Simulation summary

Ag₁₆Ca₆N [Im3̄m, No. 229], r2SCAN structure; r2SCAN meta-GGA; Fermi velocity averaged over the Fermi surface: 5.72 ×10⁵ m/s
AgBa [Pnma, No. 62], r2SCAN structure, axes b < c < a; HSE06 hybrid DFT; Fermi velocity averaged over the Fermi surface: 4.53 ×10⁵ m/s
Ni3Sn-type Mg₀.₇₅Cd₀.₂₅, r2SCAN structure; r2SCAN meta-GGA; Fermi velocity averaged over the Fermi surface: 10.5 ×10⁵ m/s
Pt8In2As [P4/mmm], r2SCAN structure; r2SCAN + spin-orbit coupling; Fermi velocity averaged over the Fermi surface: 4.08 ×10⁵ m/s
MoSiZr [Pnma, No. 62], r2SCAN structure, axes b < a < c; HSE06 hybrid DFT; Fermi velocity averaged over the Fermi surface: 4.81 ×10⁵ m/s
CRu₃Zr [Pm3̄m, No. 221], r2SCAN structure; HSE06 hybrid DFT; Fermi velocity averaged over the Fermi surface: 6.67 ×10⁵ m/s
AsPtY [P6₃/mmc, No. 194], r2SCAN structure; DFT (PBEsol); Fermi velocity averaged over the Fermi surface: 5.58 ×10⁵ m/s
Al₂BaSi₂ [Cmcm, No. 63], r2SCAN structure, axes a < c < b; LAK; Fermi velocity averaged over the Fermi surface: 5.92 ×10⁵ m/s
BLaNi₄ [P6/mmm, No. 191], r2SCAN structure; LAK; Fermi velocity averaged over the Fermi surface: 3.90 ×10⁵ m/s
L12 Au₃Cu, r2SCAN structure; DFT (PBEsol); Fermi velocity averaged over the Fermi surface: 10.7 ×10⁵ m/s
HV₂ [C2/m, No. 12], r2SCAN structure, axes b < a < c; HSE06 hybrid DFT (remark: the lattice has imaginary phonons at 295 K in one or more functionals); Fermi velocity averaged over the Fermi surface: 5.59 ×10⁵ m/s
Ga₅Ta₆ [P6₃/mmc, No. 194], r2SCAN structure; HSE06 hybrid DFT; Fermi velocity averaged over the Fermi surface: 4.45 ×10⁵ m/s
Bi₄La₃Pt₃ [I4̄3d, No. 220], r2SCAN structure; DFT (PBEsol) (remark: without dispersion, so weakly bound layers or chains may lie too far apart); Fermi velocity averaged over the Fermi surface: 1.98 ×10⁵ m/s
Hg₄Ni [Im3̄m, No. 229], r2SCAN structure; r2SCAN meta-GGA; Fermi velocity averaged over the Fermi surface: 7.00 ×10⁵ m/s
As₂Ni₂Sr [I4/mmm, No. 139], r2SCAN structure; HSE06 hybrid DFT; Fermi velocity averaged over the Fermi surface: 6.34 ×10⁵ m/s
Al₂Ba₃Sn₂ [Immm, No. 71], r2SCAN structure, axes a < b < c; r2SCAN + spin-orbit coupling; Fermi velocity averaged over the Fermi surface: 4.03 ×10⁵ m/s
Heusler InNi₂Ti, r2SCAN structure; HSE06 hybrid DFT (remark: the lattice has imaginary phonons at 295 K in one or more functionals); Fermi velocity averaged over the Fermi surface: 4.29 ×10⁵ m/s
IrPdB [Fdd2], r2SCAN structure, axes c < a < b; r2SCAN + spin-orbit coupling; Fermi velocity averaged over the Fermi surface: 3.50 ×10⁵ m/s
YAuSi [P63/mmc], r2SCAN structure; r2SCAN meta-GGA; Fermi velocity averaged over the Fermi surface: 5.55 ×10⁵ m/s
B33 HfNi [Cmcm], r2SCAN structure, axes a < c < b; LAK; Fermi velocity averaged over the Fermi surface: 4.27 ×10⁵ m/s
Zr5Sb3Se [P63/mcm], r2SCAN structure; r2SCAN + spin-orbit coupling; Fermi velocity averaged over the Fermi surface: 3.46 ×10⁵ m/s
Zr2Zn [I4/mmm], r2SCAN structure; LAK (remark: the lattice has imaginary phonons at 295 K in one or more functionals); Fermi velocity averaged over the Fermi surface: 4.30 ×10⁵ m/s
BiO₂Y₂ [I4/mmm, No. 139], r2SCAN structure; LAK; Fermi velocity averaged over the Fermi surface: 12.7 ×10⁵ m/s
Ta₂Te₃ [C2/m, No. 12], r2SCAN structure, axes b < c < a; DFT (PBEsol) (remark: without dispersion, so weakly bound layers or chains may lie too far apart); Fermi velocity averaged over the Fermi surface: 2.69 ×10⁵ m/s
As₂BaCu₆ [P4/mmm, No. 123], r2SCAN structure; r2SCAN + spin-orbit coupling; Fermi velocity averaged over the Fermi surface: 6.86 ×10⁵ m/s
CsCl-type LuZn, r2SCAN structure; LAK; Fermi velocity averaged over the Fermi surface: 6.57 ×10⁵ m/s
Cu₄Ge₄Lu₃ [Immm, No. 71], r2SCAN structure, axes a < b < c; DFT (PBEsol); Fermi velocity averaged over the Fermi surface: 6.23 ×10⁵ m/s
B₂LaRh₃ [P6/mmm, No. 191], r2SCAN structure; LAK; Fermi velocity averaged over the Fermi surface: 5.67 ×10⁵ m/s
Au₃Ga₂Rb [Pnma, No. 62], r2SCAN structure, axes b < c < a; r2SCAN + spin-orbit coupling; Fermi velocity averaged over the Fermi surface: 4.95 ×10⁵ m/s
CaC2-type C₂Y, r2SCAN structure; DFT (PBEsol); Fermi velocity averaged over the Fermi surface: 10.1 ×10⁵ m/s
Pd₅Ti₃ [P4/mmm, No. 123], r2SCAN structure; DFT (PBEsol) (remark: the lattice has imaginary phonons at 295 K in one or more functionals); Fermi velocity averaged over the Fermi surface: 3.85 ×10⁵ m/s
RuSc₂Si₂ [C2/m, No. 12], r2SCAN structure, axes b < c < a; r2SCAN meta-GGA; Fermi velocity averaged over the Fermi surface: 2.48 ×10⁵ m/s